Simulation summary

Crystal	Symmetry	Case	Method	Remark	Result
V3CrSe8	R-3m	-	vdW-DF-C09	-	electronic density of states near the Fermi level (within about 0.4 eV) 0.697 states/eV per atom; spin polarization near EF 48.74 %; maximum local spin moment 2.637 μ_B
MgY3O	C2/m	-	HSE06	-	electronic density of states near the Fermi level (within about 0.4 eV) 0.452 states/eV per atom
CaCuO2	Cmcm	-	PBEsol	doubtful: the k-points may have missed a band edge, or a crossing of bands	electronic density of states near the Fermi level (within about 0.4 eV) 0.176 states/eV per atom
CaPd7	Fm-3m	neutral V_Pd (next to 12 Pd), 32-atom supercell	r2SCAN+SOC	-	electronic density of states near the Fermi level (within about 0.4 eV) 1.083 states/eV per atom
V2PtNi8	C2/m	-	r2SCAN	-	electronic density of states near the Fermi level (within about 0.4 eV) 1.105 states/eV per atom
cubic Pt3Al	-	-	r2SCAN+SOC	-	electronic density of states near the Fermi level (within about 0.4 eV) 0.562 states/eV per atom
Zr3Ti5Si4	Pm	-	r2SCAN	-	electronic density of states near the Fermi level (within about 0.4 eV) 0.572 states/eV per atom; excess enthalpy over a mechanical mixture of I4/mcm Zr2Si and I4/mcm Ti2Si 47.54 meV atom⁻¹
Sr2InAs2	Cc	neutral In vacancy, 30-atom cell	r2SCAN+SOC	-	electronic density of states near the Fermi level (within about 0.4 eV) 0.169 states/eV per atom
Cr2CuC	Pmmn	-	HSE06	doubtful: the average over energy may be far from the value at the Fermi level itself, and can even change the other way	electronic density of states near the Fermi level (within about 0.4 eV) 0.456 states/eV per atom
MgSc4PtCu2	R-3m	neutral V_Sc (8-fold site), 32-atom supercell	r2SCAN+SOC	-	electronic density of states near the Fermi level (within about 0.4 eV) 0.729 states/eV per atom
In4N2PAs	P3m1	neutral V_In (next to 4 N), 32-atom supercell	r2SCAN	-	electronic density of states near the Fermi level (within about 0.4 eV) 0.294 states/eV per atom
La2RhSe	R-3m	Cl_Se, on 1 of 7 sublattice sites	r2SCAN	-	electronic density of states near the Fermi level (within about 0.4 eV) 0.524 states/eV per atom